HSEsol gives Li3TaSe4 (space group I-43m, no. 217) a volume of 19 Å³ per atom.
r2SCAN+rVV10 predicts that the (10-12) face of RaNbO3 (space group P6_3/mmc, no. 194) has a surface energy of 1.4 J/m².
r2SCAN+U predicts that LiMoO2 (space group R-3m, no. 166) has a formation energy of -2.1 eV per atom.
r2SCAN meta-GGA gives HfTi2ZnGa6Al2 (space group Pmmm, no. 47) a formation energy of -0.4 eV per atom.
r2SCAN+rVV10 gives Bi4Ta3IO16 (space group P1, no. 1) a shear modulus of 43 GPa and a Young's modulus of 111 GPa.
r2SCAN meta-GGA predicts that NiSbAs (space group P2_13, no. 198) has a density of 7.81 g/cm³, an energy above competing phases of 38 meV/atom, a cohesive energy of 3.54 eV/atom and a states at Fermi level of 0.27 per eV per atom.
G₀W₀@r2SCAN gives K6ZnAs2Te (space group R-3m, no. 166) a theoretical band gap by G0W0 of 2.23 eV.
r2SCAN meta-GGA gives Ca3Al2Ge3O12 garnet a density of 4.36 g/cm³, an energy above competing phases of -53 meV/atom and a cohesive energy of 5.74 eV/atom. As measured, it has a density of 4.37 g/cm³ (garnet, powder, buoyancy in n-octane).
r2SCAN+rVV10 gives NiW4Mo3S14 (space group R3, no. 146) a shear modulus of 49 GPa and a Young's modulus of 122 GPa.
the study of adsorption in HSE06 (starting from r2SCAN's structures) predicts that the (101) face of Mg4CdO5 (space group C2/m, no. 12) has an adsorption energy of H by HSE06 of 0.60 eV.
r2SCAN+rVV10 gives La3SnN (space group Pm-3m) a volume of 26 Å³ per atom.
HSE06 hybrid DFT predicts that Tl6Si2O7 (space group P-3, no. 147) has a theoretical least direct gap of 2.20 eV and a theoretical band gap with spin-orbit coupling of 2.08 eV.
r2SCAN+U predicts that FeGaCrO4 (space group P4_122, no. 91) has a volume of 10 Å³ per atom.
rev-vdW-DF2 predicts that YIrSn2 (space group Cmcm, no. 63) has a density of 9.85 g/cm³, an energy above competing phases of 48 meV/atom and a states at Fermi level of 0.45 per eV per atom.
r2SCAN meta-GGA predicts that CuMnSe2 (space group R3m, no. 160) has a volume of 20 Å³ per atom.
a fit to the RPA's screening (on r2SCAN's bands) gives Zn3Ta2O8 (space group C2/c, no. 15) an inverse range of the screening of 1.39 Å⁻¹.
r2SCAN+rVV10 predicts that NaSbSe2 (space group C2/c, no. 15) has a static permittivity that screens a point charge of 22.7.
r2SCAN meta-GGA predicts that the (01-12) face of W3Mo3Al2 (space group R32, no. 155) has a surface energy of 3.1 J/m².
r2SCAN+U gives Ni5SiO7 (space group C2/m) a bulk modulus of 190 GPa.
HSE06 hybrid DFT predicts that Li4TaSb11O32 (space group Fmmm, no. 69) has a net magnetic moment of 0.0 μB per atom.
r2SCAN meta-GGA gives Zr3Pt2CuIn2Sb (space group Cm) a volume of 21 Å³ per atom.
r2SCAN meta-GGA predicts that MgAl3SnN5 (space group I-4, no. 82) has a volume of 12 Å³ per atom.
r2SCAN meta-GGA gives KAl11O16(OH)2 (space group R-3m, no. 166) a volume of 10 Å³ per atom.
r2SCAN meta-GGA gives Si3N4 (space group C2/m, no. 12) a bulk modulus of 127 GPa. As measured, Si3N4 (β, P63/m) has a bulk modulus of 234 GPa.